Compound	Case	Functional	Remark	Result
Si$_{2}$Cl$_{6}$ on CH$_{3}$-covered, Si-terminated TaSi$_{2}$(10$\bar{1}$2) (CH$_{3}$ coverage 6.5 nm⁻²)	lateral cell area: 1.53 nm²	rev-vdW-DF2	the surface itself rearranges	Cl-Si bond length of the adsorbed species 2.05 Å; Si–Si bond length in the adsorbate 2.35 Å
SiH$_{2}$Cl$_{2}$ adsorbed on the Si-terminated NbSi$_{2}$(10$\bar{1}$2) surface pre-covered by 6.5 Br nm⁻²	lateral cell area: 1.53 nm²	rev-vdW-DF2	the surface itself rearranges; an adsorbed state may be short-lived	Cl-Si bond length of the adsorbed species 2.06 Å; Si-H bond length of the adsorbed species 1.48 Å